First-principles data

zinc indium telluride in #111 by r²SCAN+rVV10 -> magnetic moment 0.00 μ_B/atom
La₃B₂N₄ in #71 by r²SCAN+rVV10 -> magnetic moment 0.00 μ_B/atom
CaCu₂Au₃ in #191 by r²SCAN -> magnetic moment 0.00 μ_B/atom
Bi₃(TeO₆)(BO₃) in #173 by r²SCAN -> magnetic moment 0.00 μ_B/atom
rock-salt cadmium telluride by r²SCAN -> magnetic moment 0.00 μ_B/atom
InSnF5 in P4 by r²SCAN+rVV10 -> magnetic moment 0.00 μ_B/atom
yttrium orthoaluminate in #167 by r²SCAN -> magnetic moment 0.00 μ_B/atom
Sr₃Ge₂O₄Te₃ in #160 by r²SCAN+rVV10 -> magnetic moment 0.00 μ_B/atom